{"compound": "PbSnSSe monolayer of the SnS structure type whose top side carries Sn and S and whose bottom side carries Pb and Se", "system": "uniform polarization reversal at fixed lattice, s is the path length over all atoms", "method": "r²SCAN+rVV10", "remark": "not checked against measurements", "energy relative to the start at s = 0.85 Å [meV per 4-atom cell]": 24.9, "energy relative to the start at s = 0.94 Å [meV per 4-atom cell]": 7.3, "energy relative to the start at s = 1.04 Å [meV per 4-atom cell]": 0.0}